DFT results

Cs6HCl2F3 (C2/m); r2SCAN+rVV10 shifted to the HSE06 gap; onset of direct absorption at 1 per μm 4.76 eV; theoretical onset above band gap 0.30 eV; onset of direct absorption at 10 per μm 5.08 eV; direct absorption at 589 nm 0.00 per μm; efficiency of an ideal solar cell 0.5 μm thick by direct absorption 0.0 %